hexagonal Ti₃RhPtIn₃ in No. 174 / r²SCAN / formation energy -0.60 eV per atom
hexagonal Ta₃MoS₆ in No. 182 / r²SCAN / formation energy -1.15 eV per atom
monoclinic PdPt₂Te₄ in No. 12 / r²SCAN / formation energy -0.34 eV per atom
rhombohedral CaIn₄SnSe₈ in No. 160 / r²SCAN+rVV10 / formation energy -0.78 eV per atom
monoclinic La₁₆Co₅Ir₃ in No. 8 / r²SCAN / formation energy -0.21 eV per atom
orthorhombic KCaH₃ in No. 62 / r²SCAN / formation energy -0.49 eV per atom
Y6RhS4 in Cmcm / r²SCAN / formation energy -1.84 eV per atom
orthorhombic NaLa₂PaN₄ in No. 42 / r²SCAN / formation energy -1.44 eV per atom
monoclinic CuAu₆Ga₂ in No. 12 / r²SCAN / formation energy -0.08 eV per atom
monoclinic InSnIBr₄ in No. 12 / r²SCAN+rVV10 / formation energy -0.78 eV per atom
monoclinic GeSbSe₂I in No. 12 / r²SCAN+rVV10 / formation energy -0.26 eV per atom
tetragonal Ta₂Ru₃Al in No. 123 / r²SCAN / formation energy -0.61 eV per atom
monoclinic LaTb₃Cr₄O₁₂ in No. 6 / r²SCAN+U / formation energy -3.22 eV per atom
tetragonal Sr₂PdPt in No. 123 / r²SCAN / formation energy -0.67 eV per atom
orthorhombic SrNi₆Cu₆ in No. 71 / r²SCAN / formation energy 0.04 eV per atom
tetragonal Sr₅Rh₂Ag in No. 140 / r²SCAN / formation energy -0.23 eV per atom